Simulation summary

r2SCAN+U+rVV10 gives orthorhombic CuCsBr₃ [C222₁, #20] a total magnetic moment per atom of 0.00 μ_B/atom.
r2SCAN+rVV10 predicts that monoclinic UMgCsSe₃ [P2₁/m, #11] has a total magnetic moment per atom of 0.50 μ_B/atom.